DFT results

Formula  Symmetry  Method  Remark  Average first-shell bond length around the In site [angstrom]
In4Al4NP7  Cm  PBE  doubtful: the result may have an error that comes from the set-up or the analysis  2.490